| crystal | space group | case | method | remark | result |
|---|---|---|---|---|---|
| amorphous GeSe | - | reaction Ge-Se + NH3 → Ge-NH2 + H-Se of one molecule with one Ge-Se bond, at one 2.4 Å bond picked as typical, with the attacked Ge bonded to 2 Se and 2 Ge, and the leaving Se to 2 Ge at an angle of 94° to the bond | rev-vdW-DF2 on r²SCAN+rVV10 geometries | the same calculation in r2SCAN+rVV10 missed its lab check on reaction energies; a learned potential made the glass; other bonds change too | net reaction energy E_rxn (reference: molecule in vacuum and empty glass matrix, negative values favorable) 1.04 eV |
| GaN | - | Pt in an interstitial position, charge +1, spin 1/2, about C1 symmetry, nucleus: Ga with 4 N at 1.89 to 2.10 Å and 1 Pt at 2.45 Å, 2.45 Å from the atom with the most spin | DD-PBE0 on HSE06 geometries | the sign means little, as η is near 1 | nuclear quadrupole coupling constant (NQCC) of gallium-69 34.6 MHz |
| vapor-phase conversion of Zn(C2H5)2 to Zn((CH3)3CNH)(C2H5) by protonolysis with (CH3)3CNH2 (byproduct C2H6) | - | - | transition-state theory with Eckart tunneling on ωB97M-V//ωB97X-D3(BJ) | this method missed its lab check on rates | log10 k_HPL at 100 °C (k in cm³/molecule/s) -27.4; log10 k_HPL at 200 °C (k in cm³/molecule/s) -25.0; log10 k_HPL at 300 °C (k in cm³/molecule/s) -23.4; log10 k_HPL at 400 °C (k in cm³/molecule/s) -22.2 |
| (0001) face of bare ruthenium | - | ordered monolayer of C6H6O (R-OH → RO* + ½ H2, R = phenyl), coverage 3.97 molecules nm⁻², 2 per surface cell | BEEF-vdW on rev-vdW-DF2 geometries | not checked against measurements | work function of the bare surface 5.24 eV |
| Ni2Al3 | P-3m1, #164 | vacancy-assisted Sn migration, begun from Sn on an Ni site and an Ni vacancy, lowest pair configuration with Sn relocated to an Al site | RPBE on r²SCAN geometries | the same calculation in r2SCAN missed its lab check; an upper bound | activation energy of diffusion at a fixed vacancy concentration 1.19 eV |
| otherwise clean Ge(001)-(2×1) surface | - | reaction Br* + H* → HBr(g) (recombinative desorption) at facing atoms of two dimer rows (Ge-Br and Sn-H), periodic surface cell, 2.56 nm² | transition-state theory on HSE06-D3(BJ)//r²SCAN+rVV10 | r2SCAN+rVV10 missed its lab check on barriers; the products lie above the transition state | decadic logarithm of the kinetic constant for passing over the barrier, k in s⁻¹, at 300 °C 4.6; decadic logarithm of the kinetic constant for passing over the barrier, k in s⁻¹, at 400 °C 5.8; decadic logarithm of the kinetic constant for passing over the barrier, k in s⁻¹, at 500 °C 6.7 |
| missing O atom with H added, near the boundary of amorphous HfO2 on amorphous Al2O3 | - | 0.1 Å into the a-Al2O3 from interface 1 | HSE | one site in one model | shortest bond length of the H atom, to Hf, charge state -1 1.936 Å; IAO-based partial atomic charge on H at total charge -1 -0.24 e |
| CH4 adsorbed on α-quartz SiO2(0001) with 9.7 F per nm² | - | coverage 0.70 per nm², intact | RPBE-D3//r²SCAN+rVV10 | not checked against measurements | electronic adsorption energy ΔE_ads, exothermic negative -0.12 eV |
| gaseous Nb(OEt)2 | - | name: diethoxoniobium | CCSD(T)//ωB97X-D3(BJ) | not checked against measurements; spin-contaminated | vertical electron affinity (VEA) 0.51 eV |
| (110) face of Si with one Si–H bond per top-layer atom | - | ordered monolayer of the alkyne C14H26 (Si-H* + R-C≡CH → Si-CH=CHR*, R = dodecyl), coverage 4.79 molecules nm⁻², 2 per surface cell | rev-vdW-DF2 | this kind of calculation missed its lab check; such tilts were far too large | mean tilt angle θ of the tails relative to the surface normal 35.5 deg |
| CH3OH(ads) on PF3-precovered Ir(111) with a PF3 areal density of 2.9 × 10^14 cm⁻² | - | cell cross-section 1.03 nm^2 | rev-vdW-DF2 | - | net Bader charge of the adsorbate 0.11 e; adsorption-induced work function change -0.54 eV; harmonic ν_max of the adsorbate 3542 cm⁻¹ |
| reaction Cu(hfac)2* + H* → Cu(hfac)* + Hhfac* on Cu(111) | - | Hhfac: hexafluoroacetylacetone (enol), hfac: hexafluoroacetylacetonate | optB88-vdW//rev-vdW-DF2 | the same calculation in rev-vdW-DF2 missed its lab check; a lower path, on which other bonds change too, may exist; a lower minimum lies just before the saddle; only an estimate, as no saddle converged | E_act vs. separately adsorbed reactants 1.10 eV |
| HfSiO4 | I4_1/amd, #141 | H in an interstitial position complexed with a substitutional Al impurity at the Si site, charge +1, spin 1/2, about C1 symmetry, nucleus: O with 1 Si at 1.63 Å and 2 Hf at 2.11 to 2.31 Å, 2.83 Å from the atom with the most spin | r²SCAN on HSE06 geometries | in a test radical the isotropic part was over 25% off the all-electron value | isotropic hyperfine interaction with the oxygen-17 nucleus -4.78 MHz; anisotropic part b of the ¹⁷O hyperfine interaction (A∥ = a_iso + 2b) -5.77 MHz |
| vitreous GeS2 | - | reaction Ge-S + HCl → Ge-Cl + H-S of one molecule with one Ge-S bond, for one representative 2.27 Å Ge–S bond, attacked Ge coordinated by 4 S, leaving S by 2 Ge, Ge–S–Ge angle 82° | r²SCAN on r²SCAN+rVV10 geometries | the same calculation in r2SCAN+rVV10 missed its lab check on reaction energies; a learned potential made the glass | net reaction energy E_rxn (reference: molecule in vacuum and empty glass matrix, negative values favorable) 0.15 eV |
| reaction Rh(acac)(CO)2* → Rh(acac)(CO)* + CO* on Rh(211) precovered with 1.7 acac per nm² | - | 1.78 nm² cell, acac: acetylacetonate | harmonic transition-state theory on r²SCAN+rVV10//rev-vdW-DF2 | the same calculation in rev-vdW-DF2 missed its lab check on clean surfaces' barriers; the slab's lower magnetic state isn't used; may be too fast, as any rise to the separated fragments isn't counted | 200 °C forward rate constant, log10(k/s⁻¹) 9.0; 300 °C forward rate constant, log10(k/s⁻¹) 9.6; 400 °C forward rate constant, log10(k/s⁻¹) 10.0 |
| amorphous indium gallium zinc oxide with an atomic ratio of In:Ga:Zn = 1:1:4 | - | O atom (bonded to 2 In and 2 Zn; 3.79 Å from the defect) at interstitial H (charge -1; as a hydroxyl; nearest metals Ga at 2.5 Å, Zn at 2.6 Å, Zn at 2.6 Å, Zn at 2.9 Å and Ga at 2.9 Å) | r²SCAN | such values missed their lab check; a learned potential made the glass; it may ionize in a larger cell; metals trap two of the electrons, and in HSE06 such forms are almost never as stable as charge +1 | ¹⁷O quadrupole coupling constant (C_Q) -2.21 MHz; EFG tensor asymmetry 0.19 |
| sapphire (Al2O3) | - | substitutional Mg impurity at the Al site complexed with a substitutional La impurity at the Al site, charge 0, spin 1/2, about C1 symmetry, nucleus: Al with 6 O at 1.85 to 1.97 Å, 1.86 Å from the atom with the most spin | HSE | the isotropic part lacks core polarization | ²⁷Al isotropic hyperfine coupling constant -11.7 MHz; ²⁷Al dipolar hyperfine coupling b (A∥ = a_iso + 2b) 0.72 MHz |
| Si2CN4 | Aea2, #41 | substitutional Hf impurity at the C site | DD-RSH-CAM | this charge state isn't settled | nearest-neighbour Hf–N distance, charge state -2 1.89 Å; Hf off-site displacement, q = -2 1.71 Å; nearest-neighbour Hf–N distance, charge state -4 1.90 Å; Hf off-site displacement, q = -4 1.25 Å |
| TiSi2 | Cmcm | Bi on Ti's site, rich limits set by the pure elements or spontaneous vacancies, ignoring other compounds | optB86b-vdW on r²SCAN geometries | not checked against measurements | Bi impurity formation energy in the Ti-rich limit, referenced to bulk Bi 6.93 eV; Bi impurity formation energy in the Si-rich limit, referenced to bulk Bi 5.23 eV |
| monoclinic HfO2 | P21/c | Ti on Hf's site next to Zr on Hf's site, charge -2, spin 1, about C1 symmetry, nucleus: O with 3 Hf at 2.09 to 2.21 Å and 1 Ti at 2.26 Å, 2.26 Å from the atom with the most spin | r²SCAN on HSE06 geometries | - | e²qQ/h for ¹⁷O 0.39 MHz; Voronoi spin population of the atom 0.038 electrons |
| amorphous ternary oxide containing indium and zinc in a mole ratio of 5 to 1 | - | O atom (neighbours In at 2.14 Å (which has 6 O), In at 2.14 Å (5 O), Zn at 2.15 Å (5 O), In at 2.25 Å (6 O)), no defects, quench #6, broadening = 1 eV, energy calibrated to expt. ZnO peak | LAK with a full core hole on r²SCAN geometries | such values missed their lab check; a learned potential made the glass | O K-edge absorption threshold (taken at a cross-section of 0.25 Mb) 531.43 eV; E_centroid (O K-edge XAS, 528–548 eV) 538.29 eV; energy of the 1st of 3 peaks in the oxygen K-edge X-ray absorption spectrum 533.1 eV; O K-edge absorption peak energy (2nd of 3 peaks) 539.2 eV; O K-edge XANES peak position (peak 3 of 3) 546.4 eV |
| the product complex of the gas-phase ligand exchange RuH(O)F3 + SiH4 → RuH2(O)F2 + SiH3F | - | singlet | ωB97M-V//ωB97X-D3(BJ) | not checked against measurements; a species has a lower, rearranged form | enthalpy at 298 K with respect to the infinitely separated reactants -186.7 kJ mol⁻¹ |
| AlH2Cl* on Al-terminated D0₂₃ (tI16) ZrAl3(110) | - | - | RPBE//rev-vdW-DF2 | the same calculation in rev-vdW-DF2 missed its lab check | adsorbate binding energy (negative = attractive) -1.69 eV; E_f [reference phases: Al(s), HCl(g), H2(g)] -1.90 eV |
| the aqueous oxidation of the Si-P bond of Si(OH)3-PH2 (a cluster model of phosphorus-doped silicon) by HO2⁻ | - | 3 further explicit waters, etchant at 1 mol/L, an alternative to the lowest path found, multistep oxidation | r²SCAN-D4/SMD//B3LYP-D4 | this method missed its lab check | largest free energy barrier at 25 °C measured from the reactants or any preceding minimum 40.9 kJ mol⁻¹ |
| Al(acac)I adsorbed on Al-terminated NiAl(100) | - | acac: acetylacetonate | rev-vdW-DF2 | this method missed its lab check | reaction energy of formation from solid aluminum and the gases CH4, H2O, HI and H2 -0.56 eV |
| amorphous Al2O3 layer between (110)-oriented tungsten electrodes with an additional 6.2 oxygen atoms per square nanometre | - | Al atom (bonded to 4 O at 1.75 to 1.91 Å and 1 F at 1.81 Å; bonded to the added F; 3.0 Å into the amorphous Al2O3 from the electrode's outer plane) at F on O's site (1.8 Å into the amorphous Al2O3 from the electrode's outer plane) in a stack | PBEsol ΔSCF on r²SCAN geometries | atoms' shifts narrowly missed their lab check; one small model of the interface; the stack has a lower, rebuilt form; includes a wider rearrangement of the stack; atoms move off their sites; the oxide's binding energies are probably too high | Al 2p XPS peak position in binding energy (EF = 0, calibrated to one measured peak) 75.02 eV |
| ZrSiO4 | I4_1/amd, #141 | substitutional N impurity at the O site, charge +3, spin 1, about C1 symmetry, nucleus: O with 1 N at 1.29 Å, 1 Si at 1.77 Å and 1 Zr at 2.71 Å, 1.29 Å from the atom with the most spin | r²SCAN on HSE06 geometries | this charge is never the stable one; a lower, rearranged state exists | e²qQ/h for ¹⁷O -9.69 MHz; Voronoi spin population of the atom 0.303 electrons |
| MoN | Pnma | Zr migration by the vacancy mechanism, on Mo's site, paired with a vacancy of Mo, axes b < c < a | RPBE on r²SCAN geometries | not checked against measurements; the perfect host can distort, which makes this less sure; a structure wasn't relaxed in its final electronic state; activation energies built on it missed their lab check | migration barrier Em (∥ [010]) 3.10 eV; upper-bound migration barrier for diffusion in the (100) plane 3.14 eV; upper-bound activation energy for migration in three dimensions 3.14 eV; highest transition-state energy among the impurity hops, referenced to the ground-state impurity–vacancy complex 2.49 eV |
| AlAs | - | Al vacancy, total magnetic moment 1 μB for q = -2 and 0 μB for q = -3 | HSE | such energies were too low in their lab check | vertical transition energy for radiative electron capture, initial charge state -2 0.37 eV; vertical defect-to-conduction-band transition energy, initial charge -3 1.00 eV; vertical PL energy, valence band hole captured by the defect at q = -3 1.08 eV; vertical valence-band-to-defect transition energy, initial charge -2 1.72 eV |
| Ta single atom on free-standing 1L 1H-MoS2 with an opposite-face S divacancy at minimum separation, at 2% biaxial tensile strain | - | - | HSE06+rVV10 on r²SCAN+rVV10 geometries | the same calculation in r2SCAN+rVV10 missed its lab check | adsorption energy at the most stable site, relative to the isolated atom (positive = bound) 7.34 eV; energy at the top of the pass-through barrier, relative to the atom far from the sheet -4.99 eV; energy relative to an adatom on the pristine sheet at its deepest site -3.91 eV; energy change from an adatom on the pristine sheet to the transition state for crossing the sheet -1.56 eV |
| Mo((CH3)3CN)2(N(CH3)2)2 adsorbed on Mo(321) precovered with 7.8 H per nm² | - | cell cross-section 1.67 nm^2 | rev-vdW-DF2 | - | minimum Mo-Mo bond length between adsorbate and surface 2.48 Å; minimum adsorbate–surface N–Mo distance 2.02 Å; largest C-C bond length inside the adsorbate 1.55 Å; largest Mo-N bond length inside the adsorbate 2.20 Å; largest C-N bond length inside the adsorbate 1.51 Å |
| tetragonal HfO2 in P42/nmc with Y at 6.25% and Gd at 6.25% of the cation sites and O vacancies at 3.12% of the O sites for charge neutrality | - | relaxed lattice parameters and positions (zero stress), one Hf28Y2Gd2O62 SQS, no configurational averaging | GGA-PBEsol | the same calculation in r2SCAN+rVV10 missed its lab check; the tetragonal cell is distorted, and is tetragonal only on average | energy difference from the polar Pca2_1 phase, E − E(Pca2_1) -14.4 meV per formula unit |